First-principles data

Formula & System & Method & Remark & Result \\
\hline
TiBr adsorbed on Al-terminated γ-TiAl(110) & - & rev-vdW-DF2 & this method missed its lab check & formation energy w.r.t. Ti(s) + HBr(g) + H2(g) -1.72 eV \\
CH3C(CH)OH/NiSi(111) with mixed Ni/Si termination & - & optB88-vdW//rev-vdW-DF2 & the same calculation in rev-vdW-DF2 missed its lab check & formation energy relative to CH4(g), H2O(g) and H2(g) 2.18 eV \\
interstitial O in amorphous InGaZnO4 & at a site where it rests at charge 0 as a peroxide ion, with O bonded to Ga at 1.91 Å, Ga at 2.08 Å, and O bonded to Zn at 2.00 Å, In at 2.17 Å, Fermi level at the conduction band minimum, against ½O2 & r2SCAN & a learned potential made the glass; not checked against measurements, and a related check on crystals missed; one site in one model; includes a lasting rearrangement of the glass & energy of formation for charge state -2 -0.84 eV \\
Me-amd adsorbed on Al-terminated θ-CuAl2(001) & Me-amd: N,N'-dimethylacetamidinate & rev-vdW-DF2 & this method missed its lab check & formation energy relative to CH4(g), NH3(g) and H2(g) 2.38 eV \\
one added water molecule (whole or as two hydroxyls) in amorphous Ga-Zn oxide (Ga:Zn = 1:1) & at a site beside a void where it rests at charge 0 as two hydroxyls, with O bonded to Ga at 1.85 Å, Zn at 1.99 Å, Zn at 2.49 Å, and O bonded to Ga at 1.98 Å, Zn at 2.01 Å, Zn at 2.09 Å, Fermi level at the conduction band minimum, against water vapour & DD-PBE0 & a learned potential made the glass; not checked against measurements, and a related check on crystals missed; without dispersion; one site in one model; includes a lasting rearrangement of the glass & energy of formation for charge state 0 -0.85 eV \\
fluorine incorporated in place of oxygen in an amorphous oxide of In, Ga and Zn in the atomic ratio 2:1:2 & nearest neighbors of the original O atom: Zn (1.88 Å), Ga (2.07 Å), In (2.16 Å), In (2.34 Å), EF = EC, vs. ½F2 and ½O2 & HSE06 & a learned potential made the glass; not checked against measurements; one site in one model & energy of formation for charge state +1 -1.06 eV; energy of formation for charge state -1 0.09 eV \\
Ir(211) with adsorbed P2 & - & optB88-vdW//rev-vdW-DF2 & the same calculation in rev-vdW-DF2 missed its lab check; a pose with a barely broken bond is lower; some starts fell apart, so it may be short-lived & E_f (vs. PH3(g), H2(g)) -3.81 eV \\
substitutional F on the O site in amorphous In-Zn-O (In:Zn = 2:1) & O site with d(O–Zn) = 1.98 Å and d(O–In) = 2.12, 2.12, 2.59 Å in the defect-free cell, εF at CBM, μ = ½E(F2) and ½E(O2) & DD-PBE0 & a learned potential made the glass; not checked against measurements; one site in one model & energy of formation for charge state +1 -1.31 eV \\
atomic O coadsorbed with 7.1 preadsorbed F atoms per nm² on Mo(110) & simulation cell of 1.12 nm² in the surface plane & r2SCAN+rVV10//rev-vdW-DF2 & the same calculation in rev-vdW-DF2 missed its lab check on clean surfaces & E_f (vs. H2O(g), H2(g)) -1.58 eV; change in adsorption energy relative to the clean surface (positive = weaker binding) 0.34 eV \\
Ni(111) with adsorbed CCHC & - & optB88-vdW//rev-vdW-DF2 & the same calculation in rev-vdW-DF2 missed its lab check & E_f (vs. CH4(g), H2(g)) 4.36 eV \\
defect of charge +2 consisting of holes self-trapped as a peroxide in an amorphous oxide of indium, gallium and zinc in the atomic ratio 3:1:1 & mean of sites at the valence band edge, Fermi level at the conduction band edge, with respect to the perfect film & HSE06 & a learned potential made the glass; not checked against measurements, and a related check on crystals missed & energy of formation for charge state +2 2.71 eV \\
CCHC on N-precovered Rh(111) (4.0 N/nm²) & simulation cell of 1.01 nm² in the surface plane & RPBE//rev-vdW-DF2 & the same calculation in rev-vdW-DF2 missed its lab check on clean surfaces & E_f (vs. CH4(g), H2(g)) 5.39 eV; change in adsorption energy relative to the clean surface (positive = weaker binding) 0.49 eV \\
near-interfacial H_i defect in an a-Al2O3/a-InGa3Zn2O8 stack & site in a-InGa3Zn2O8 at 0.6 Å from interface no. 1, bound to 1 O in the +1 state and to 1 Zn in the -1 state, Fermi energy at the a-InGa3Zn2O8 valence band edge, vs. H2 molecules & HSE06 & one site in one model; not checked against measurements & formation energy for a defect charge of 0 2.32 eV; formation energy for a defect charge of -1 3.94 eV \\
self-trapped holes (a peroxide at charge +2) in amorphous In-Zn oxide (In:Zn = 1:5) & on atoms within a few Å of an O site at the top of the valence band, originally bonded to Zn at 1.89 Å, Zn at 1.91 Å, Zn at 1.93 Å, Fermi level at the conduction band minimum, against the perfect film & DD-PBE0 & a learned potential made the glass; not checked against measurements, and a related check on crystals missed; one site in one model & energy of formation for charge state +2 3.91 eV \\
Cu(C2H5) adsorbed on Cu(111) & - & RPBE//rev-vdW-DF2 & the same calculation in rev-vdW-DF2 missed its lab check & formation energy w.r.t. Cu(s) + CH4(g) + H2(g) 2.45 eV \\
Ru(0001) with adsorbed CH2C(C)C(C)CHCHCC & - & RPBE//rev-vdW-DF2 & the same calculation in rev-vdW-DF2 missed its lab check & E_f (vs. CH4(g), H2(g)) 12.29 eV \\
CH3N(CH)CCHN(CH2)CH2 adsorption on Ni-terminated δ-Ni2Si(100), axes ordered b < a < c & - & optB88-vdW//rev-vdW-DF2 & the same calculation in rev-vdW-DF2 missed its lab check & formation energy relative to CH4(g), NH3(g) and H2(g) 7.41 eV \\
CHCHCC adsorbed on Si-terminated PtSi(011) (axes b < a < c) & - & RPBE//rev-vdW-DF2 & the same calculation in rev-vdW-DF2 missed its lab check & E_f (vs. CH4(g), H2(g)) 6.53 eV \\
N on O's site in amorphous In-Zn oxide (In:Zn = 1:1) & at an O site originally bonded to Zn at 1.95 Å, In at 2.07 Å, Zn at 2.08 Å, In at 2.14 Å, Fermi level at the conduction band minimum, against ½N2 and ½O2 & r2SCAN & a learned potential made the glass; not checked against measurements, and a related check on crystals missed; a single hole may be bound too weakly; one site in one model & energy of formation for charge state 0 4.81 eV \\
interstitial O in amorphous In-Ga-Zn-O with an In:Ga:Zn atomic ratio of 1:1:4 & at a site where it rests at charge 0 as a peroxide ion, with O bonded to Zn at 1.94 Å, Zn at 2.02 Å, Zn at 2.26 Å, and O bonded to In at 2.11 Å, In at 2.19 Å, Fermi level at the conduction band minimum, against ½O2 & HSE06 (relaxed in HSE06) & a learned potential made the glass; not checked against measurements, and a related check on crystals missed; one site in one model & energy of formation for charge state 0 0.67 eV; energy of formation for charge state -1 0.52 eV; energy of formation for charge state -2 -0.97 eV \\
SiClN(CH3)2 on Si-terminated RhSi(011) in the MnP structure, indexed with b < a < c & - & RPBE//rev-vdW-DF2 & the same calculation in rev-vdW-DF2 missed its lab check & formation energy relative to CH4(g), NH3(g), SiH4(g), HCl(g) and H2(g) 0.36 eV \\
interstitial O in amorphous In-Ga-Zn-O with an In:Ga:Zn atomic ratio of 2:1:1 & at a site where it rests at charge 0 as a peroxide ion, with O bonded to Zn at 2.09 Å, Zn at 2.13 Å, In at 2.36 Å, and O bonded to Ga at 1.95 Å, Zn at 2.08 Å, In at 2.36 Å, Fermi level at the conduction band minimum, against ½O2 & DD-PBE0 & a learned potential made the glass; not checked against measurements, and a related check on crystals missed; a single hole may be bound too weakly; one site in one model; includes a lasting rearrangement of the glass & energy of formation for charge state -1 0.09 eV \\
C_i near the SiO2/4H-SiC interface, polar (0001) and (000-1) faces & 0.5 Å into the 4H-SiC from interface 1, the Si face, (0001), of 4H-SiC against SiO2, bonded to 2 C + 1 Si at charge +2, bonded to 1 C + 3 Si at charge -2, Fermi level at the VBM of 4H-SiC, against graphite & HISS & one site in one model; its depth differs with its charge; not checked against measurements & formation energy for a defect charge of -2 11.68 eV \\
interstitial O in amorphous In-Ga-Zn-O with an In:Ga:Zn atomic ratio of 3:2:1 & at a site where it rests at charge 0 as a peroxide ion, with O bonded to In at 2.13 Å, and O bonded to In at 2.26 Å, In at 2.36 Å, In at 2.37 Å, Fermi level at the conduction band minimum, against ½O2 & r2SCAN & a learned potential made the glass; not checked against measurements, and a related check on crystals missed; one site in one model & energy of formation for charge state 0 0.42 eV; energy of formation for charge state -2 -0.50 eV \\